Simulation summary

Q: What does r²SCAN+rVV10 give for monoclinic Cs₂Ac₂ZrSe₆ (space group C2/m)?
A: The cesium electric field gradient (Vzz) is -9.06 ×10²¹ V/m², the EFG asymmetry (Cs) is 0.28, the Cs NQCC (absolute value) is 0.751 MHz, the Cs NQR frequency ν_NQR (highest line) is 0.160 MHz, the actinium electric field gradient (Vzz) is 13.1 ×10²¹ V/m² and the EFG asymmetry (Ac) is 0.08.

Task: estimate the r²SCAN+rVV10 result for LaAgSb (space group P63/mmc).
Answer: silver electric field gradient (Vzz) -4.68 ×10²¹ V/m², EFG asymmetry (Ag) 0.00, antimony electric field gradient (Vzz) -8.51 ×10²¹ V/m², EFG asymmetry (Sb) 0.00, Sb NQCC (absolute value) 112 MHz and Sb NQR frequency ν_NQR (highest line) 33.5 MHz

Task: estimate the r²SCAN result for orthorhombic LaPdGe₂ (space group Immm).
Answer: palladium electric field gradient (Vzz) 4.69 ×10²¹ V/m², EFG asymmetry (Pd) 0.88, Pd NQCC (absolute value) 74.8 MHz and Pd NQR frequency ν_NQR (highest line) 20.2 MHz

Q: What does r²SCAN+rVV10 give for monoclinic Ba₂AlBiAs (space group P2₁/m)?
A: The aluminum electric field gradient (Vzz) is -2.29 ×10²¹ V/m², the EFG asymmetry (Al) is 0.05, the Al NQCC (absolute value) is 8.13 MHz, the Al NQR frequency ν_NQR (highest line) is 2.44 MHz, the bismuth electric field gradient (Vzz) is 34.9 ×10²¹ V/m² and the EFG asymmetry (Bi) is 0.51.

Q: What does r²SCAN+rVV10 give for monoclinic RbTlCdBr₄ (space group P2₁/m)?
A: The rubidium electric field gradient (Vzz) is -1.64 ×10²¹ V/m², the EFG asymmetry (Rb) is 0.15, the Rb NQCC (absolute value) is 5.28 MHz, the Rb NQR frequency ν_NQR (highest line) is 2.65 MHz, the thallium electric field gradient (Vzz) is -5.80 ×10²¹ V/m² and the EFG asymmetry (Tl) is 0.96.

Q: What does r²SCAN give for hexagonal Sc₃Rh₂PdSn₃ (space group P-62m)?
A: The scandium electric field gradient (Vzz) is 2.03 ×10²¹ V/m², the EFG asymmetry (Sc) is 0.29, the Sc NQCC (absolute value) is 10.8 MHz, the Sc NQR frequency ν_NQR (highest line) is 2.30 MHz, the rhodium electric field gradient (Vzz) is 13.7 ×10²¹ V/m² and the EFG asymmetry (Rh) is 0.00.

Q: What does r²SCAN+rVV10 give for orthorhombic In₃Te₃I (space group Pnma)?
A: The iodine electric field gradient (Vzz) is 54.3 ×10²¹ V/m², the EFG asymmetry (I) is 0.15, the I NQCC (absolute value) is 903 MHz and the I NQR frequency ν_NQR (highest line) is 270 MHz.

Q: What does r²SCAN+rVV10 give for Fr2NaI (space group P4/mmm)?
A: The francium electric field gradient (Vzz) is -5.78 ×10²¹ V/m², the EFG asymmetry (Fr) is 0.00, the sodium electric field gradient (Vzz) is 0.41 ×10²¹ V/m², the EFG asymmetry (Na) is 0.00, the Na NQCC (absolute value) is 1.02 MHz and the Na NQR frequency ν_NQR (highest line) is 0.510 MHz.

Task: estimate the r²SCAN result for SrZnAl3 (space group I-4m2).
Answer: strontium electric field gradient (Vzz) 1.88 ×10²¹ V/m², EFG asymmetry (Sr) 0.00, Sr NQCC (absolute value) 13.9 MHz, Sr NQR frequency ν_NQR (highest line) 2.31 MHz, zinc electric field gradient (Vzz) -3.57 ×10²¹ V/m² and EFG asymmetry (Zn) 0.00

Task: estimate the r²SCAN+rVV10 result for monoclinic aminophenazone (C₁₃H₁₇N₃O) (space group Cc).
Answer: oxygen electric field gradient (Vzz) -23.9 ×10²¹ V/m², EFG asymmetry (O) 0.90, O NQCC (absolute value) 14.8 MHz and O NQR frequency ν_NQR (highest line) 3.97 MHz

Task: estimate the r²SCAN result for tetragonal BiPtInO₆ (space group P4₂nm).
Answer: bismuth electric field gradient (Vzz) 13.7 ×10²¹ V/m², EFG asymmetry (Bi) 0.71, Bi NQCC (absolute value) 140 MHz, Bi NQR frequency ν_NQR (highest line) 22.3 MHz, indium electric field gradient (Vzz) 6.36 ×10²¹ V/m² and EFG asymmetry (In) 0.74

Task: estimate the r²SCAN result for hexagonal Ti₄InC₂Te (space group P-6m2).
Answer: tellurium electric field gradient (Vzz) 1.90 ×10²¹ V/m² and EFG asymmetry (Te) 0.00

Task: estimate the r²SCAN+U result for rhombohedral Fe₃CrSb₂(PO₄)₆ (space group R3).
Answer: chromium electric field gradient (Vzz) 0.134 ×10²¹ V/m², EFG asymmetry (Cr) 0.00, Cr NQCC (absolute value) 0.488 MHz and Cr NQR frequency ν_NQR (highest line) 0.244 MHz

Q: What does r²SCAN+rVV10 give for KAcCdSe3 (space group P21/m)?
A: The actinium electric field gradient (Vzz) is 14.2 ×10²¹ V/m² and the EFG asymmetry (Ac) is 0.32.

Q: What does r²SCAN give for hexagonal SnNbS₂ (space group P-6m2)?
A: The tin electric field gradient (Vzz) is 31.4 ×10²¹ V/m², the EFG asymmetry (Sn) is 0.00, the niobium electric field gradient (Vzz) is -2.66 ×10²¹ V/m², the EFG asymmetry (Nb) is 0.00, the Nb NQCC (absolute value) is 20.6 MHz and the Nb NQR frequency ν_NQR (highest line) is 3.43 MHz.

Task: estimate the r²SCAN result for monoclinic Y₄PtSeS₂ (space group P2/m).
Answer: selenium electric field gradient (Vzz) 3.73 ×10²¹ V/m² and EFG asymmetry (Se) 0.52

Task: estimate the r²SCAN+rVV10 result for triclinic VP₂O₄Cl₇ (space group P-1).
Answer: vanadium electric field gradient (Vzz) -3.40 ×10²¹ V/m², EFG asymmetry (V) 0.20, V NQCC (absolute value) 4.28 MHz and V NQR frequency ν_NQR (highest line) 0.914 MHz

Q: What does r²SCAN+rVV10 give for rhombohedral Y₈PtTe₄Se₃ (space group R-3m)?
A: The selenium electric field gradient (Vzz) is 3.29 ×10²¹ V/m² and the EFG asymmetry (Se) is 0.55.

Task: estimate the r²SCAN result for ZrTiN2 (space group R-3m).
Answer: zirconium electric field gradient (Vzz) -1.07 ×10²¹ V/m², EFG asymmetry (Zr) 0.00, Zr NQCC (absolute value) 4.55 MHz, Zr NQR frequency ν_NQR (highest line) 1.36 MHz, titanium electric field gradient (Vzz) 0.05 ×10²¹ V/m² and EFG asymmetry (Ti) 0.00

Q: What does r²SCAN give for Mg3HfFe8 (space group R3m)?
A: The hafnium electric field gradient (Vzz) is -0.87 ×10²¹ V/m², the EFG asymmetry (Hf) is 0.00, the Hf NQCC (absolute value) is 71.0 MHz and the Hf NQR frequency ν_NQR (highest line) is 15.2 MHz.

Q: What does r²SCAN give for tetragonal Pd₉CuIn₂ (space group P4/mmm)?
A: The copper electric field gradient (Vzz) is 0.13 ×10²¹ V/m², the EFG asymmetry (Cu) is 0.00, the Cu NQCC (absolute value) is 0.690 MHz, the Cu NQR frequency ν_NQR (highest line) is 0.345 MHz, the indium electric field gradient (Vzz) is -0.48 ×10²¹ V/m² and the EFG asymmetry (In) is 0.00.

Q: What does r²SCAN give for tetragonal HfZn₂Al (space group P4/mmm)?
A: The hafnium electric field gradient (Vzz) is -0.94 ×10²¹ V/m², the EFG asymmetry (Hf) is 0.00, the Hf NQCC (absolute value) is 76.9 MHz, the Hf NQR frequency ν_NQR (highest line) is 16.5 MHz, the zinc electric field gradient (Vzz) is 4.88 ×10²¹ V/m² and the EFG asymmetry (Zn) is 0.28.

Q: What does r²SCAN+U give for β-quartz-type iron phosphate?
A: The iron electric field gradient (Vzz) is 3.80 ×10²¹ V/m², the EFG asymmetry (Fe) is 0.50, the phosphorus electric field gradient (Vzz) is 0.37 ×10²¹ V/m², the EFG asymmetry (P) is 0.75, the oxygen electric field gradient (Vzz) is 10.4 ×10²¹ V/m² and the EFG asymmetry (O) is 0.06.

Q: What does r²SCAN+rVV10 give for monoclinic Y₄NBr₃Cl₂ (space group C2/m)?
A: The nitrogen electric field gradient (Vzz) is -1.34 ×10²¹ V/m², the EFG asymmetry (N) is 0.63, the N NQCC (absolute value) is 0.662 MHz, the N NQR frequency ν_NQR (highest line) is 0.601 MHz, the chlorine electric field gradient (Vzz) is -1.69 ×10²¹ V/m² and the EFG asymmetry (Cl) is 0.84.